First-principles data

crystal, symmetry, system, functional, remark, result
nitrogen substituting for oxygen in amorphous indium zinc oxide with In:Zn = 2:1, -, "site: O, original bond lengths: O–Zn 1.96 and 2.04 Å, O–In 2.13 and 2.20 Å", r2SCAN meta-GGA, "a learned potential made the glass; not checked against measurements, and a related check on crystals missed; a single hole may be bound too weakly; one site in one model", charge-state transition level (+1/0) under the CBM 0.72 eV; charge-state transition level (0/−1) under the CBM 0.31 eV; charge-state transition level (+1/0) referenced to the VBM 0.22 eV; charge-state transition level (0/−1) referenced to the VBM 0.63 eV
the gas-phase dissociative ionization e⁻ + CF3CF2CHF2 → C2F5 + CHF2⁺ + 2 e⁻, -, "parent molecule: 1,1,1,2,2,3,3-heptafluoropropane", B2GP-PLYP-D3(BJ)//ωB97X-D3(BJ), this method's mean absolute error is over its lab check's limit, 0 K thermochemical threshold energy 12.48 eV
wurtzite AlN with oxygen substituted on 6.25% of anion sites and a compensating cation-vacancy concentration of 2.08% of cation sites, -, "(0001) film at +1% biaxial strain, Al47N45O3 cell, single domain", DFT (PBEsol), the same calculation in r2SCAN+rVV10 missed its lab check, "piezoelectric strain coefficient d33,f of a clamped thin film, normal to the film plane 5.72 pm/V"
a-HfO2 (6.7 OH/nm²), -, "reaction O-H* + HfCp2Me2 → O-Hf(C5H5)2Me* + CH4 (HfCp2Me2 = bis(cyclopentadienyl)dimethylhafnium) at a full inhibitor layer of trimethoxy(propyl)silane (bound by Si(nPr)(OMe)3 + H* → SiC5H13O2* + CH4O; 2.5 per nm²), 1.19 nm² supercell, gas pressure 10 Pa", transition-state theory on ωB97M-V//r2SCAN+rVV10, "not checked against measurements; from a constrained structure, not a true saddle; one patch of a glass that a learned potential made; with estimated vibrations", Arrhenius activation energy for reaction from the adsorbed state (250 °C) 3.90 eV; log10(k/s⁻¹) from the adsorbed state at 250 °C -26.3; log10 of the reactive sticking coefficient at 250 °C -37.6
additional magnesium atom in an amorphous Si-rich SiN:H matrix with 13 atomic percent hydrogen, -, "charge state 0, averaged over the lowest-energy site in each cell", PBEsol on r2SCAN geometries, not checked against measurements; the glass is a bond-switching model, solution energy referenced to bulk Mg -0.08 eV; insertion energy relative to an isolated Mg atom -1.80 eV
the reaction CCCHCO* → CCHCC* + O* on Cu(111), -, -, r2SCAN+rVV10//rev-vdW-DF2, the same calculation in rev-vdW-DF2 missed its lab check, activation barrier relative to the adsorbed reactant 1.96 eV
gas-phase reaction SbCl2(SMe) → SbCl2 + SMe, -, -, PBE0-D3(BJ), -, "R(Sb-S_LG) in the reactant, LG = leaving group 2.390 angstrom; total Mayer-Wiberg bond order to the leaving ligand 1.01; relaxed force constant (1/compliance constant) of the scissile bond 191 N/m; QTAIM charge of the leaving ligand in the reactant -0.33 e; unrelaxed electronic dissociation energy 259 kJ mol⁻¹"
the reaction CH2NH* → CHNH* + H* on N-terminated ε-TaN(10-11), -, -, rev-vdW-DF2, -, "d_TS(C-H), breaking bond 1.72 angstrom; abs(ν_imag) at the TS, rigid slab 738 1/cm; Bader charge on the adsorbate in the transition state (net) -1.18 e; ZPE correction to the forward barrier -0.12 eV"
clean (100) surface of TiN, -, "reaction [CH3O]* + Ru(EtCp)2 → EtCp* + [CH3O]Ru(EtCp) (Ru(EtCp)2 = bis(ethylcyclopentadienyl)ruthenium) at a full inhibitor layer of trimethoxy(propyl)silane (bound by Si(nPr)(OMe)3 → SiC5H13O2* + CH3O*; 1.7 per nm²), 1.78 nm² supercell, gas pressure 10 Pa", transition-state theory on optB88-vdW//r2SCAN+rVV10, "not checked against measurements; from a constrained structure, not a true saddle; its electronic state is in doubt; the final products' energy is unknown; with estimated vibrations", "log10 of the site-normalised net rate (s⁻¹) at 150 °C, parallel reactions not considered -62.6; log10 of the site-normalised net rate (s⁻¹) at 250 °C, parallel reactions not considered -50.8; log10 of the site-normalised net rate (s⁻¹) at 350 °C, parallel reactions not considered -42.8"
wurtzite Al0.83Sc0.17N with 8.33% La on the cation sublattice, -, "zero pressure, one Al36Sc8La4N48 SQS, single-domain state", DFT (PBEsol), not checked against measurements, elastic stiffness constant C11 269 GPa; elastic stiffness constant C12 139 GPa; elastic stiffness constant C13 115 GPa; elastic stiffness constant C33 232 GPa; elastic stiffness constant C44 79 GPa
cubic yttria, Ia-3, "yttrium vacancy (V_Y), S = 1/2 center of charge 0 and roughly C2 symmetry, on the Y site coordinated by 6 O at 2.28 Å on average", r2SCAN on HSE06 geometries, -, N↑ − N↓ summed over all O atoms 1.00 electrons; N↑ − N↓ summed over all Y atoms -0.01 electrons
InGaZnO4 (IGZO), P2/m, "aluminum incorporated on the zinc sublattice next to nitrogen incorporated on the oxygen sublattice (Al_Zn–N_O), ordered Ga and Zn rows, Q = 0, site: O, coordination: 2 × Ga (d = 1.89–1.90 Å) + 2 × Zn (d = 1.99–2.34 Å)", r2SCAN meta-GGA, "such values missed their lab check, which had only other elements", "Ga 2p binding-energy shift from the defect-free crystal in the initial-state approximation (average of 2 atoms 2.4 Å from the defect center) -0.16 eV; defect-induced change in the 2p binding energy of one zinc atom 2.4 Å from the center of the defect (initial-state model, relative to the perfect crystal) -0.04 eV; defect-induced change in the 2p binding energy of one zinc atom 4.1 Å from the center of the defect (initial-state model, relative to the perfect crystal) 0.13 eV"